DFT results

Crystal	Symmetry	Case	Method	Result
LiGeNbO5	Pnma, no. 62	-	r2SCAN+rVV10	magnetic moment 0.0 μB per atom
BeSiO3	Aem2, no. 39	-	HSEsol	calculated band gap 7.5 eV
Bi10Ti12O39	P3, no. 143	-	r2SCANh	formation energy -2.4 eV per atom
HfGeTe4	Pm	-	DFT-HSE06	calculated least direct gap 0.92 eV
Be7SiN6	Pmm2	temperature: 300	DFT-HSE06	lattice thermal conductivity along c at 300 K by the Boltzmann equation in HSE06 30.44 W/(m K)
YZr3Pt4Sn3Sb	P-43m	-	DFT-r2SCAN	shear modulus 66 GPa; Young's modulus 171 GPa
NiBe3 (221) surface	Pm-3m, no. 221	spin-unpolarized	DFT-r2SCAN	surface energy 2.4 J/m²
TiNiPt2 (221) surface	P4/mmm, no. 123	spin-unpolarized	DFT-r2SCAN	surface energy 2.3 J/m²